{"formula": "m-HfO2", "case": "Al substituting for Hf next to Lu substituting for Hf, charge -1, spin 1/2, about C1 symmetry, nucleus: Hf with 7 O at 2.07 to 2.21 Å, 3.17 Å from the atom with the most spin", "xc": "hybrid DFT (HSE06)", "remark": "this charge is never the stable one", "Voronoi spin population of the atom [electrons]": -0.005, "atomic d spin population ρd (PAW sphere) [electrons]": -0.004}
{"formula": "4H-SiC", "sg": "P6_3mc", "case": "Sc substituting for Si next to interstitial F, 4H polytype, charge -1, spin 1/2, on the quasi-cubic site of Si, about C1 symmetry, nucleus: Si with 4 C at 1.87 to 1.91 Å, 1.89 Å from the atom with the most spin", "xc": "hybrid DFT (HSE06)", "remark": "this charge is never the stable one", "Voronoi spin population of the atom [electrons]": 0.000, "spin-up minus spin-down s occupation in the atom's PAW sphere [electrons]": -0.003, "p-orbital spin population in the atom's PAW sphere [electrons]": -0.009, "atomic d spin population ρd (PAW sphere) [electrons]": 0.008}